First-principles data

HSE06 hybrid DFT predicts that the monoclinic Ba2Cu2Cd2S5 (100) surface (C2/m) (outermost layer Ba, subsurface S, from the bulk band edges) has an E_vac − E_CBM of 2.20 eV.
r²SCAN+U+rVV10 predicts that the orthorhombic Rb2CoCl4 (001) surface (Pnma) (outermost layer Rb, subsurface 2 Cl, pattern: 1 of 2 that end so, from the bulk band edges) has an E_vac − E_CBM of 2.62 eV.
HSE06 hybrid DFT predicts that the tetragonal Ta4Rh5Sb5 (312) surface (I-4) (outermost layer Sb (out of RhSb), subsurface Ta2Rh3Sb (out of Ta4Rh4Sb4) and RhSb, from the bulk band edges) has an E_vac − E_CBM of 3.31 eV.
HSE06 hybrid DFT predicts that the monoclinic CuNb2O6 (011) surface (P21/c) (outermost layer O, subsurface O, Nb, O, NbO, 2 O, O and Nb, from the bulk band edges) has an E_vac − E_CBM of 5.93 eV.
HSE06 hybrid DFT predicts that the monoclinic NbVO4 (110) surface (C2/m) (outermost layer O, subsurface O and V, from the bulk band edges) has an E_vac − E_CBM of 3.26 eV.
HSE06 hybrid DFT gives the (10-1) surface of BaAuSbTe3 (P21/m) (ending in Ba over Te, from the bulk band edges) an E_vac − E_CBM of 2.40 eV.
r2SCAN meta-GGA gives the triclinic NaCuZr2F11 (010) surface (P-1) (outermost layer CuF2, subsurface F, from the bulk band edges) an E_vac − E_CBM of 6.63 eV.
r2SCAN meta-GGA gives the orthorhombic AlVMoO7 (010) surface (Pnma) (outermost layer 2 O, subsurface AlVMoO3, from the bulk band edges) an E_vac − E_CBM of 6.25 eV.
HSE06 hybrid DFT predicts that the orthorhombic BaSrTa2O7 (001) surface (Immm) (outermost layer Ba, subsurface 2 O, from the bulk band edges) has an E_vac − E_CBM of 1.44 eV.
HSE06 hybrid DFT predicts that the (221) surface of BiMg2VO6 (Cmcm) (ending in half a plane of O over half a plane of O and O, from the bulk band edges) has an E_vac − E_CBM of 3.25 eV.
HSE06 hybrid DFT predicts that a (001) slab of triclinic RbZn2(HPO4)(PO4) (P-1) (outermost layer H, subsurface O and PO, from the bulk band edges) has an E_vac − E_CBM of 1.19 eV.
r2SCAN meta-GGA gives the orthorhombic CuAlTeSe (110) surface (I212121) (outermost layer CuAlSe2, subsurface CuAlTe2, from the bulk band edges) an E_vac − E_CBM of 3.97 eV.
r²SCAN+rVV10 predicts that the cubic Rb3Tm2Cu4Br13 (100) surface (Pn-3) (outermost layer Rb3Br4 (out of Rb3Br5), subsurface 2 Cu, from the bulk band edges) (remark: 4f levels left out) has an E_vac − E_CBM of 2.18 eV.
HSE06 hybrid DFT predicts that the orthorhombic Ga2GeO4 (100) surface (Ama2) (outermost layer half a layer of GeO, subsurface O, from the bulk band edges) has an E_vac − E_CBM of 2.87 eV.
HSE06 hybrid DFT predicts that the (001) surface of Zn4V2O9 (P21) (ending in 2 O (out of 3 O) over O, V, half a plane of V, O, ZnO, O (out of 3 O) and 2 O, from the bulk band edges) has an E_vac − E_CBM of 5.91 eV.
r2SCAN meta-GGA gives the monoclinic BaPd2S4 (201) surface (P21/m) (outermost layer S (out of 3 S), subsurface S, 2 S (out of 3 S) and BaPd, from the bulk band edges) an E_vac − E_CBM of 4.10 eV.